Simulation summary

Task: estimate the SevenNet-l3i5 (machine-learned potential) result for Mg6SnSiO2 (P4/mmm).
Answer: arithmetic mean of the Voigt and Reuss shear moduli 30.21 GPa, aggregate Young's modulus Y (VRH) 80.71 GPa, C11 126.4 GPa, C12 55.77 GPa, C13 63.56 GPa and C33 118.2 GPa

Q: What does PET-OMat-S (machine-learned potential) give for Li2AgIn (F-43m)?
A: The arithmetic mean of the Voigt and Reuss shear moduli is 19.05 GPa, the aggregate Young's modulus Y (VRH) is 49.50 GPa, the C11 is 51.40 GPa, the C12 is 35.93 GPa, the C44 is 34.26 GPa and the isotropic Poisson ratio (VRH) is 0.299.

Task: estimate the PET-OMat-S (machine-learned potential) result for Co2Sn3Pb (Pn-3m).
Answer: arithmetic mean of the Voigt and Reuss shear moduli 27.55 GPa, aggregate Young's modulus Y (VRH) 73.97 GPa, C11 135.2 GPa, C12 49.76 GPa, C44 20.39 GPa and isotropic Poisson ratio (VRH) 0.342

Task: estimate the PET-OMAD-S (machine-learned potential) result for Sc4AsTe3 (Cmmm).
Answer: arithmetic mean of the Voigt and Reuss shear moduli 41.48 GPa, aggregate Young's modulus Y (VRH) 104.5 GPa, isotropic Poisson ratio (VRH) 0.259, polycrystalline longitudinal sound velocity 4.732 km/s, vt (polycrystal) 2.699 km/s and θD^el 312.9 K

Q: What does PET-OMat-S (machine-learned potential) give for VCo4Ga3 (Cmcm)?
A: The arithmetic mean of the Voigt and Reuss shear moduli is 65.05 GPa, the aggregate Young's modulus Y (VRH) is 173.1 GPa, the maximum zone-centre vibrational frequency of the computational cell is 278.6 cm⁻¹, the energy relative to the I4/mmm ordering is 17.35 meV per atom, the isotropic Poisson ratio (VRH) is 0.331 and the polycrystalline longitudinal sound velocity is 5.476 km/s.

Q: What does SevenNet-l3i5 (machine-learned potential) give for Li2CaMgBr6 (R3) (on the lattice of Li2CaMgCl6)?
A: The arithmetic mean of the Voigt and Reuss shear moduli is 16.99 GPa, the aggregate Young's modulus Y (VRH) is 46.25 GPa, the C11 is 77.42 GPa, the C12 is 44.22 GPa, the C13 is 45.41 GPa and the C33 is 73.73 GPa.

Q: What does PET-OMat-S (machine-learned potential) give for Fe5Pb (P-3m1)?
A: The arithmetic mean of the Voigt and Reuss shear moduli is 41.59 GPa, the aggregate Young's modulus Y (VRH) is 110.7 GPa, the C11 is 206.7 GPa, the C12 is 87.81 GPa, the C13 is 63.60 GPa and the C33 is 156.9 GPa.

Q: What does SevenNet-0 (machine-learned potential) give for Ti7Mo (P4/mmm) (remark: doubtful: it relaxed to a cell whose proportions differ from the given one's by over 8%)?
A: The arithmetic mean of the Voigt and Reuss shear moduli is 18.23 GPa, the aggregate Young's modulus Y (VRH) is 52.02 GPa, the C11 is 146.1 GPa, the C12 is 112.3 GPa, the C13 is 108.7 GPa and the C33 is 122.4 GPa.

Q: What does Hartree-Fock give for FrTlMnF5 (Pmmm)?
A: The arithmetic mean of the Voigt and Reuss shear moduli is 8.67 GPa, the aggregate Young's modulus Y (VRH) is 22.61 GPa, the maximum zone-centre vibrational frequency of the computational cell is 583.6 cm⁻¹, the highest spin moment of any atom is 3.629 Bohr magnetons, the isotropic Poisson ratio (VRH) is 0.304 and the polycrystalline longitudinal sound velocity is 2.478 km/s.

Q: What does PET-OMat-S (machine-learned potential) give for CoGaAl2 (Cmcm)?
A: The arithmetic mean of the Voigt and Reuss shear moduli is 57.35 GPa, the aggregate Young's modulus Y (VRH) is 145.1 GPa, the isotropic Poisson ratio (VRH) is 0.265, the polycrystalline longitudinal sound velocity is 5.828 km/s, the vt (polycrystal) is 3.296 km/s and the θD^el is 449.0 K.

Q: What does PET-MAD-S 1.6 (machine-learned potential) give for MgPd5Hg2 (I4/mmm)?
A: The arithmetic mean of the Voigt and Reuss shear moduli is 26.38 GPa, the aggregate Young's modulus Y (VRH) is 73.77 GPa, the C11 is 170.6 GPa, the C12 is 69.91 GPa, the C13 is 123.3 GPa and the C33 is 133.6 GPa.

Task: estimate the MACE-MPA-0 (machine-learned potential) result for CaGd2Zn6 (P6/mmm).
Answer: arithmetic mean of the Voigt and Reuss shear moduli 29.83 GPa, aggregate Young's modulus Y (VRH) 74.99 GPa, C11 103.7 GPa, C12 35.71 GPa, C13 30.53 GPa and C33 71.09 GPa

Task: estimate the MACE-MPA-0 (machine-learned potential) result for Fe3Cu2 (P-3m1).
Answer: arithmetic mean of the Voigt and Reuss shear moduli 30.71 GPa, aggregate Young's modulus Y (VRH) 85.30 GPa, C11 170.0 GPa, C12 132.3 GPa, C13 66.97 GPa and C33 279.5 GPa

Q: What does PET-OMat-S (machine-learned potential) give for RuAl3Co2 (P3m1)?
A: The arithmetic mean of the Voigt and Reuss shear moduli is 59.50 GPa, the aggregate Young's modulus Y (VRH) is 154.5 GPa, the C11 is 206.1 GPa, the C12 is 93.29 GPa, the C13 is 87.84 GPa and the C33 is 201.0 GPa.

Q: What does SevenNet-l3i5 (machine-learned potential) give for HgAg4 (Immm)?
A: The arithmetic mean of the Voigt and Reuss shear moduli is 10.41 GPa, the aggregate Young's modulus Y (VRH) is 29.97 GPa, the isotropic Poisson ratio (VRH) is 0.440, the polycrystalline longitudinal sound velocity is 2.968 km/s, the vt (polycrystal) is 0.972 km/s and the θD^el is 123.3 K.

Task: estimate the SevenNet-l3i5 (machine-learned potential) result for NaAlCr2O8 (C2/m).
Answer: arithmetic mean of the Voigt and Reuss shear moduli 24.52 GPa, aggregate Young's modulus Y (VRH) 60.30 GPa, isotropic Poisson ratio (VRH) 0.230, polycrystalline longitudinal sound velocity 4.942 km/s, vt (polycrystal) 2.928 km/s and θD^el 404.1 K